Task: estimate the HISS result for an O vacancy with added H near the interface of orthorhombic HfO2(100) on amorphous SiO2 (0.7 Å into the orthorhombic HfO2 from interface 1) (remark: one site in one model; the defect moves or rebonds away from this site; the passivant doesn't stay bonded at the defect; its depth differs with its charge; not checked against measurements).
Answer: passivation reaction energy (negative if exothermic) exchanging atoms with H2 molecules (Fermi level at mid-gap of orthorhombic HfO2) -0.58 eV

Task: estimate the HSE06 hybrid DFT result for Si on N's site with added H near the interface of Si3N4 on the polar faces of GaN (3.9 Å into the GaN from interface 1, the Ga face, (0001), of GaN against Si3N4) (remark: one site in one model; includes a wider rearrangement of the stack; its depth differs with its charge; not checked against measurements).
Answer: passivation reaction energy (negative if exothermic) exchanging atoms with H2 molecules (Fermi level at mid-gap of GaN) 0.79 eV

Q: What does HISS give for N_O-H complex near the a-Al2O3/a-InGaZnO4 interface (0.6 Å into the amorphous InGaZnO4 from interface 2) (remark: one site in one model; includes a wider rearrangement of the stack; an unsure charge correction; its depth differs with its charge; the passivant doesn't stay bonded at the defect; not checked against measurements)?
A: The passivation reaction energy (negative if exothermic) exchanging atoms with H2 molecules (Fermi level at mid-gap of amorphous InGaZnO4) is -1.70 eV.

Task: estimate the HSE06+D3(BJ) result for the (V_O + H) complex near the interface of an amorphous Al2O3 layer on SnO(001) (2.7 Å into the SnO from interface 1) (remark: one site in one model; includes a wider rearrangement of the stack; the passivant doesn't stay bonded at the defect; an unsure charge correction; its depth differs with its charge; not checked against measurements).
Answer: passivation reaction energy (negative if exothermic) exchanging atoms with H2 molecules (Fermi level at mid-gap of SnO) -0.82 eV

Task: estimate the r2SCAN meta-GGA result for the V_O decorated with 2 H near the interface between SiO2 and the (11-20) face of 4H-SiC (0.6 Å into the amorphous SiO2 from interface 1) (remark: one site in one model; the passivant doesn't stay bonded at the defect; not checked against measurements).
Answer: passivation reaction energy (negative if exothermic) exchanging atoms with H2 molecules (Fermi level at mid-gap of 4H-SiC) -1.33 eV

Task: estimate the HSE06 hybrid DFT result for C_O-H complex near the a-HfO2/a-In3GaZn2O8 interface (0.5 Å into the amorphous In3GaZn2O8 from interface 1) (remark: one site in one model; the defect moves or rebonds away from this site; the passivant doesn't stay bonded at the defect; not checked against measurements).
Answer: passivation reaction energy (negative if exothermic) exchanging atoms with H2 molecules (Fermi level at mid-gap of amorphous In3GaZn2O8) -1.16 eV

Task: estimate the HSE06 hybrid DFT result for an O vacancy with added H near the interface of HfO2/SiO2 on Si(001) (model 2) (2.6 Å into the amorphous SiO2 from interface 1, the upper (001) face of Si against SiO2) (remark: one site in one model; not checked against measurements).
Answer: passivation reaction energy (negative if exothermic) exchanging atoms with H2 molecules (Fermi level at mid-gap of Si) -0.31 eV

Q: What does r2SCAN meta-GGA give for Au on Si's site with added H near the interface of SiO2 on Si0.75Ge0.25(001) strained to Si (3.6 Å into the Si0.75Ge0.25 from interface 1) (remark: one site in one model; not checked against measurements)?
A: The passivation reaction energy (negative if exothermic) exchanging atoms with H2 molecules (Fermi level at mid-gap of Si0.75Ge0.25) is 0.34 eV.